Computed values

Li4BiS2Br3 (P3m1) by HSE06 -> computed band gap 2.24 eV
sodium indium telluride NaInTe2 (I4/mcm) by DD-r2SCANH with spin-orbit coupling -> computed band gap 1.52 eV
cesium silver fluoride CsAg2F6 (I422) by r2SCAN -> computed band gap 0.00 eV
WBO4 (I4_1/a) by HSE06 -> computed band gap 2.68 eV